DFT results

According to DFT-PBE, Pd1 Si1 Ti4 (11-20) in P-6m2 (4.5 Å film) has a work function φ of 3.96 eV.
According to DFT-PBE, the (001) surface of W2MoSi6 in C222 (19.9 Å film) has a work function φ of 4.28 eV.
At the DFT-PBEsol level, a (101) film of NiFe (about 10 Å thick ({111} on the underlying cubic axes), with Al for the outermost Fe) shows a work function φ of 4.80 eV.
According to PW91, a (101) film of SrNi2As2 (about 8 Å thick (on the ordered crystal's own axes), with Sb for the outermost As) has a work function φ of 4.40 eV.
At the DFT-r2SCAN level, Au1 In1 Sn1 (10-11) in R-3m (8.0 Å film) shows a work function φ of 4.20 eV.
According to DFT-PBE, the (001) surface of FeB-type TiSi in Pnma (7.4 Å film) has a work function φ of 3.97 eV.
According to DFT-PBE, Mo1 N1 W1 (110) in I4_1md (4.5 Å film) has a work function φ of 4.23 eV.
According to DFT-PBEsol, Li1 Mg7 (11-20) in P-6m2 (4.8 Å film) has a work function φ of 3.51 eV.